Simulation summary

[rVV10] C24H12Cl4N4O2S8 [P-1], at 1.5 GPa: density of states within about 0.4 eV of the Fermi level = 0.076 states/eV per atom
[PET-OMAD-S (machine-learned potential)] monoclinic ordered ZrNb₂MoSi₁.₅Ge₀.₅ [C2]: bulk modulus = 159 GPa
[PBEsol+DMFT] tetragonal FeTa₂Ga₂ [P4/mbm]: largest lasting moment of a d shell in the paramagnet = 1.832 μB, largest instantaneous moment of a d shell = 2.319 μB
[vdW-DF3-opt2] K2BrI [P4/mmm]: bulk modulus = 15 GPa
[optB86b-vdW] cubic Cr₃Si [Fm3̄m]: elastic Debye temperature = 534.6 K; vs measured: Cr3Si (Pm-3n): Debye temperature 439 K (film, Bloch-Grüneisen fit with parallel resistor, resistivity fit)
[HSE12s] K2VCl3F [Immm], spins ferromagnetic: magnetic moment = 0.43 μB per atom
[HSE06+D3(BJ)] triclinic C₁₄H₁₆Cu₂N₈S₄ [P1̄], external pressure of 0.5 GPa: magnetic moment = 0.05 μB per atom
[HSE] orthorhombic TaGeW₂Si₂ [Amm2]: density of states within about 0.2 eV of the Fermi level = 0.466 states/eV per atom
[PET-OMat-S (machine-learned potential)] orthorhombic Ti₂Pt₃ [Cmcm]: lowest optical phonon at the zone centre (negative if imaginary) = 49.86 cm⁻¹
[HSE] orthorhombic LuScTa₂N₄O₂ [Fmm2]: onset of strong absorption (10 per μm) = 2.922 eV, reflectance at 589 nm = 27.00 %, refractive index at 589 nm = 3.163, extinction coefficient at 589 nm = 0.001, refractive index at 193 nm = 2.234, extinction coefficient at 193 nm = 1.812
[PET-OMAD-S (machine-learned potential)] tetragonal ordered NaZnAs₀.₅P₀.₅ [P4̄m2]: bulk modulus = 54 GPa
[r²SCAN] cubic ordered Sc₀.₂₅Al₀.₇₅N [P4̄3m]: volume = 11.4 Å³ per atom